BaCa2Au2 (Cmc21, orthorhombic), Ba-site Sr (SrBa), 1-in-6 replacement by r²SCAN+SOC -> near-Fermi-level density of states (DOS, window half-width ≈ 0.4 eV) 0.638 states/eV per atom
TlCdAsBr6 (P312, trigonal), (11-20) facet, slab thickness = 10.4 Å by HSE06 hybrid DFT -> electron affinity (EA) 3.12 eV
Pt8Ga (I4/mmm, tetragonal) by HSE06 hybrid DFT -> computed VBM–CBM gap 0.00 eV
PtBiAs (P213) by r2SCAN meta-GGA -> n(193 nm) 1.328, extinction coefficient at 193 nm 2.266
LaPtGe2 (Cmcm) by DFT (PBEsol) -> formation energy from the elements -0.98 eV/atom
Hf2Si (I4/mcm), As substituting for Si, 1 in 8 by DFT (PBEsol) -> near-Fermi-level density of states (DOS, window half-width ≈ 0.4 eV) 0.437 states/eV per atom
CoNi3Si8 (Cmmm, orthorhombic), neutral Si interstitial (Si_i), 24 atoms per supercell, pure elements as reference by DFT (PBEsol) -> defect formation energy 4.27 eV
La2YSn (P4/mmm, tetragonal), neutral Y on the Sn site (YSn), 32 atoms per supercell, pure elements as reference by DFT (PBEsol) -> defect formation energy 2.74 eV
gamma-Li3PS4, neutral P on the S site (PS) (site 1 of 3), calculated in a cell of 32 atoms by r2SCAN meta-GGA -> net magnetic moment of the simulation cell (spin only) 1 μ_B, largest on-site spin moment 0.375 μ_B
Hf2Ti6C5 (Cm, monoclinic), neutral Ti on the Hf site (TiHf) (4-fold site), calculated in a cell of 26 atoms by r²SCAN+SOC -> near-Fermi-level density of states (DOS, window half-width ≈ 0.4 eV) 0.469 states/eV per atom
InGaZnO4 (Cm, monoclinic) by DFT (PBEsol) -> median optical transition energy E_med 8.038 eV
SrNi11AuB6 (Cm, monoclinic) by DFT (PBEsol) -> near-Fermi-level density of states (DOS, window half-width ≈ 0.4 eV) 0.491 states/eV per atom